Simulation summary

Compound  Symmetry  Functional  Result
Co4NiRh2Pt2  C2/m  r²SCAN  minimum Co–Rh interatomic distance 2.52 Å; minimum Co–Pt interatomic distance 2.54 Å; minimum Ni–Pt interatomic distance 2.55 Å
Al4GaPt3Ca2  P-4m2, #115  r²SCAN  minimum Pt–Al interatomic distance 2.49 Å; minimum Ga–Al interatomic distance 2.56 Å; minimum Ca–Al interatomic distance 3.20 Å
Pd4Pt3Au2  C2/m  r²SCAN  Au–Au nearest-neighbor distance 2.78 Å; Pd–Pd nearest-neighbor distance 2.78 Å; Pt–Pt nearest-neighbor distance 2.78 Å
Bi2PdRhSr2  Ibam, #72  r²SCAN+rVV10  minimum Rh–Bi interatomic distance 2.78 Å; minimum Pd–Bi interatomic distance 2.84 Å; minimum Sr–Pd interatomic distance 3.22 Å
Pd3RhCa2Sb4  P-4m2, #115  r²SCAN  minimum Pd–Sb interatomic distance 2.59 Å; minimum Rh–Sb interatomic distance 2.64 Å; minimum Ca–Rh interatomic distance 3.43 Å
Al2CuNi3Zr2  P3m1, #156  r²SCAN  minimum Ni–Al interatomic distance 2.43 Å; minimum Cu–Al interatomic distance 2.50 Å; minimum Zr–Ni interatomic distance 2.62 Å
WRbOBr4  C2/m, #12  r²SCAN+U+rVV10  minimum W–O interatomic distance 1.90 Å; minimum W–Br interatomic distance 2.53 Å; minimum Rb–Br interatomic distance 3.39 Å
MoMnAs  F-43m  r²SCAN  minimum Mn–As interatomic distance 2.43 Å; minimum Mo–Mn interatomic distance 2.43 Å
PrRh2Si2  I4/mmm  r²SCAN  minimum Rh–Si interatomic distance 2.40 Å; minimum Pr–Si interatomic distance 3.18 Å
CaC2O4  C2/m, #12  r²SCAN  minimum C–O interatomic distance 1.24 Å; minimum Ca–O interatomic distance 2.33 Å
In2SrGe  P21/m, #11  r²SCAN  minimum In–Ge interatomic distance 2.72 Å; minimum Sr–In interatomic distance 3.37 Å
Sn4Pt3NiLa2  P-4m2, #115  r²SCAN  minimum Ni–Sn interatomic distance 2.62 Å; minimum Pt–Sn interatomic distance 2.62 Å; minimum La–Ni interatomic distance 3.43 Å
Ti3MnMg2S8  R-3m, #166  r²SCAN  minimum Mg–S interatomic distance 2.41 Å; minimum Ti–S interatomic distance 2.47 Å; minimum Mn–S interatomic distance 2.54 Å
K5IBr4  I4/mmm  r²SCAN+rVV10  minimum K–Br interatomic distance 3.24 Å; minimum K–I interatomic distance 3.33 Å
InTc2Hf3  P4/mmm, #123  r²SCAN  minimum Hf–Tc interatomic distance 2.76 Å; minimum Hf–In interatomic distance 3.07 Å
MgAl2P3O12  Cc, #9  r²SCAN  minimum P–O interatomic distance 1.51 Å; minimum Al–O interatomic distance 1.73 Å; minimum Mg–O interatomic distance 1.90 Å
SrBiAlS4  P21/m  r²SCAN+rVV10  minimum Al–S interatomic distance 2.22 Å; minimum Bi–S interatomic distance 2.70 Å; minimum Sr–S interatomic distance 2.92 Å
orthorhombic Al6Mn  -  r²SCAN  minimum Mn–Al interatomic distance 2.44 Å
Mn2V3SbP6O24  P1, #1  r²SCAN+U  minimum P–O interatomic distance 1.49 Å; minimum V–O interatomic distance 1.92 Å; minimum Sb–O interatomic distance 1.93 Å; minimum Mn–O interatomic distance 2.15 Å
Al5Co2Y3  P4/mbm, #127  r²SCAN  minimum Co–Al interatomic distance 2.54 Å; minimum Y–Co interatomic distance 2.81 Å; minimum Y–Al interatomic distance 3.07 Å
AlHf4C3  P63/mmc, #194  r²SCAN  minimum Hf–C interatomic distance 2.23 Å; minimum Hf–Al interatomic distance 3.01 Å
Cr2Nb4Ge3C3  C2/c, #15  r²SCAN  minimum Cr–C interatomic distance 2.08 Å; minimum Nb–C interatomic distance 2.17 Å; minimum Cr–Ge interatomic distance 2.61 Å
InBi2AgSe5  Cmc21, #36  r²SCAN+rVV10  minimum Ag–Se interatomic distance 2.60 Å; minimum In–Se interatomic distance 2.68 Å; minimum Bi–Se interatomic distance 2.71 Å
Li4Ag4Al  I4/mmm  r²SCAN  minimum Ag–Al interatomic distance 2.69 Å; minimum Li–Ag interatomic distance 2.75 Å
SrB2Se4  Cc, #9  r²SCAN  minimum B–Se interatomic distance 1.92 Å; minimum Sr–Se interatomic distance 3.19 Å
PtRh4Ca2Sb3  P-4m2, #115  r²SCAN  minimum Rh–Sb interatomic distance 2.52 Å; minimum Rh–Pt interatomic distance 2.62 Å; minimum Ca–Rh interatomic distance 3.25 Å
GaInY3  Fmm2, #42  r²SCAN  minimum In–Ga interatomic distance 2.90 Å; minimum Y–Ga interatomic distance 2.91 Å; In–In nearest-neighbor distance 2.95 Å; minimum Y–In interatomic distance 3.06 Å
PdRhNi  I4mm, #107  r²SCAN  minimum Ni–Rh interatomic distance 2.54 Å; minimum Ni–Pd interatomic distance 2.63 Å
Ta4Y10O25  Pm, #6  r²SCAN  minimum Ta–O interatomic distance 1.91 Å; minimum Y–O interatomic distance 2.17 Å
Ti2V2Ir  I4/mmm  r²SCAN  V–V nearest-neighbor distance 2.56 Å; minimum Ti–Ir interatomic distance 2.69 Å
WTaCoO6  P42nm, #102  r²SCAN+U  minimum W–O interatomic distance 1.91 Å; minimum Ta–O interatomic distance 1.96 Å; minimum Co–O interatomic distance 2.03 Å
C18H22Cl4N6O4Pt  P-1, #2  r²SCAN+rVV10  minimum N–H interatomic distance 1.01 Å; minimum C–H interatomic distance 1.08 Å; minimum O–N interatomic distance 1.23 Å; minimum C–N interatomic distance 1.30 Å; C–C nearest-neighbor distance 1.39 Å; minimum Pt–N interatomic distance 2.03 Å